With r2SCAN meta-GGA, we obtain for V_O containing one H in a-InGaZnO₄ (charge -1, with H bonded to Zn at 1.64 Å, In at 2.08 Å, and 2.41 Å from the nearest O) (remark: a learned potential made the glass; this method's wavenumbers just missed their lab check) a wavenumber of the stiffest harmonic H mode of 1579 cm⁻¹ and a Bader charge of the hydrogen atom of -0.46 e.